compound & space group & system & method & remark & result \\
\hline
non-crystalline In–Ga–Zn oxide with [In]:[Ga]:[Zn] = 5:1:6 & - & Zn atom (bonded to 5 O; 3.87 Å from the defect) at interstitial H (charge +1; as a hydroxyl; nearest metals Zn at 2.2 Å, In at 2.5 Å, Zn at 2.5 Å, In at 2.5 Å and In at 2.6 Å) & DFT (r2SCAN) & such values missed their lab check; a learned potential made the glass; the sign means little, as η is near 1 & ⁶⁷Zn NMR quadrupolar coupling parameter C_Q -19.7 MHz; quadrupolar asymmetry parameter η_Q 0.92 \\
TiSi2 & Fddd, orthorhombic & freestanding 2.98 nm (001) film, a < b < c setting, 14 atomic layers thick, ordered F adlayer of 5.1 atoms/nm² on the top surface, T = 300 K, transport along [1-10], projected onto atomic spheres & DFT (r2SCAN) & - & relative contribution of atomic layer 12 from the top (titanium and silicon) to the ballistic conductance 6.4 %; relative contribution of atomic layer 13 from the top (titanium and silicon) to the ballistic conductance 5.9 %; relative contribution of atomic layer 14 from the top (titanium and silicon) to the ballistic conductance 10.5 % \\
polar orthorhombic (Pca21) HfO2 with Ba on 3.12% of the cation sites and W on 3.12% of the cation sites & - & stress-free, one quasi-random Hf30BaWO64 cell, single domain, axis 1 the long one and 3 along the polarization as counted from fluorite & DFT (r2SCAN) & not checked against measurements & piezoelectric stress coefficient e33 -1.64 C m⁻²; piezoelectric stress coefficient e31 -2.93 C m⁻²; piezoelectric stress coefficient e32 -1.64 C m⁻²; piezoelectric stress coefficient e15 -0.41 C m⁻²; piezoelectric stress coefficient e24 0.67 C m⁻² \\
bond-breaking step CH3NH2* → CH3* + NH2* on the Al/Cu-terminated (101) slab of θ-CuAl2 & - & - & harmonic transition-state theory on r²SCAN+rVV10//rev-vdW-DF2 & the same calculation in rev-vdW-DF2 missed its lab check on barriers & log₁₀ of the forward rate constant k_f (s⁻¹) at 200 °C -5.0; log₁₀ of the forward rate constant k_f (s⁻¹) at 300 °C -1.9; log₁₀ of the forward rate constant k_f (s⁻¹) at 400 °C 0.3; log10 of the reverse rate constant in s⁻¹ at 300 °C, per site at unit coverages -11.0; log10 of the probability of reaction per surface impingement from the gas at 300 °C -8.1 \\